Ag₂ZnSiTe₄ (space group #121), temperature: 600, bands: hse06, carriers: holes, doping: 19 / r2SCAN's bands fitted to HSE06's (with spin-orbit coupling) / SOC-included HSE06 gap of the input bands 0.72 eV
MgGe₃Te₄ (space group #8) / r2SCAN+rVV10 / modulus of elasticity in shear 28 GPa / tensile modulus 68 GPa
CaMg₂Se₃ (space group #164) / DD-RSH-CAM with spin-orbit coupling / calculated bandgap 3.6 eV
La₂CdPdO₆ (space group #14) / HSE06 / formation energy -2.1 eV per atom
La₂Be₃SiB₄O₁₄ (space group #1) / r²SCAN / volume per atom 9 Å³ per atom
tellurium trioxide (TeO₃) (space group #167), (213̄1) slab / r²SCAN / VBM depth below vacuum 6.3 eV
RbAgAu₄ (space group #65) / r²SCAN / intrinsic resistivity at 300 K 13 uOhm cm
BiOF (space group Pbcm) / r²SCAN / density ρ 9.15 g/cm^3 / decomposition energy (negative if stable) -26 meV/atom / atomisation energy per atom 3.92 eV per atom [measured: BiOF (zavaritskite, P4/nmm): density 9 g/cm³ (measured specific gravity)]
Mn₂Si₃ (space group #116) / r²SCAN / largest local moment 2.45 μ_B / net magnetization 0.37 T / abs(P(E_F)) 100 % / ferromagnetic stabilization energy relative to the lowest competing magnetic order 18 meV per magnetic atom
Ti₄In₂CN (space group #164), spin-orbit: if heavy / r²SCAN / phonon-limited resistivity at 300 K along the most conductive direction (r2SCAN, with any spin-orbit correction) 20.49 uOhm cm / maximum-to-minimum directional resistivity ratio from r2SCAN with any spin-orbit coupling correction 2.43 / phonon-limited resistivity at 77 K from the Ziman formula (r2SCAN, including any spin-orbit correction) 2.14 uOhm cm / relative increase in electron-phonon resistivity with temperature at 300 K in r²SCAN (spin-orbit correction included, if any) 0.424 % per K / electron transport relaxation time τ_tr at 300 K (Drude model, r2SCAN, incl. any SOC correction) 20.0 fs / unscreened plasma frequency (r2SCAN, spin-orbit corrected where applicable) 3.10 eV
CsFe₄Te₄ (space group #47) / r²SCAN / volume per atom 32 Å³ per atom
Cd₅P₂I₄ (space group #8) / DD-RSH-CAM with spin-orbit coupling / calculated bandgap 2.5 eV
(001)-oriented Ca₃YO₄ surface (space group #139) / PBEsol / surface formation energy 0.7 J m-2
Cd2NiO4 (space group C2/m) / r2SCAN+U / modulus of elasticity in shear 37 GPa / tensile modulus 102 GPa
TiFe8Ru2Si9 (space group R-3m) / PBEsol / modulus of elasticity in shear 128 GPa / tensile modulus 331 GPa
lutetium monotelluride (LuTe) (space group #194) / r2SCAN+rVV10 / density ρ 9.26 g/cm^3 / decomposition energy (negative if stable) 15 meV/atom / atomisation energy per atom 4.86 eV per atom / total DOS at the Fermi energy 0.63 per eV per atom
HgGa2 (space group P-3m1) / r2SCAN+rVV10 / spin polarization P of the electric current (P < 0 for minority spin) 0.00 % / √⟨v_F²⟩ 13.90 10⁵ m/s / ω_p,min over all directions 8.54 eV / ρ_0λ 7.9 10⁻¹⁶ Ω m² / ρ_0λ along the optimal transport axis 7.4 10⁻¹⁶ Ω m² / ρλ along the worst axis 9.3 10⁻¹⁶ Ω m²
Ta₂S (space group #194) / optB86b-vdW / formation energy -0.6 eV per atom
Rb₂TlCdGaSe₄ (space group #19), temperature: 300 / Boltzmann equation in r2SCAN / average lattice thermal conductivity at 300 K from the Boltzmann transport equation with r2SCAN 0.23 W m⁻¹ K⁻¹ / 300 K lattice thermal conductivity (LTC) in the lowest-κ direction from r2SCAN Boltzmann transport calculations 0.19 W m⁻¹ K⁻¹ / κ_L anisotropy (max/min) at 300 K from the r²SCAN phonon BTE 1.69 / mean relative spectral width of the phonon modes at 300 K from Boltzmann transport theory at the r²SCAN level 7.17 % / fraction of the phonon thermal conductivity carried by interband tunneling at 300 K (r2SCAN BTE) 58.29 %
Ba₂InPaS₆ (space group #14) / r²SCAN (remark: without LO-TO splitting) / highest optical phonon frequency at Γ 387 cm-1
MgZn7Pd4O12 (space group P-4m2) / r²SCAN / modulus of elasticity in shear 36 GPa / tensile modulus 102 GPa
La₃PrSn₄O₁₄ (space group #166) / r²SCAN / formation energy -2.8 eV per atom
diamond cubic Si (space group Fd-3m) / full matrix elements in PBEsol, on HSE06's bands / hole mobility calculated with full matrix elements 600 cm²/Vs
molybdenum oxytetrafluoride (MoOF₄) (space group #79) / G0W0 with spin-orbit coupling / calculated bandgap 7.2 eV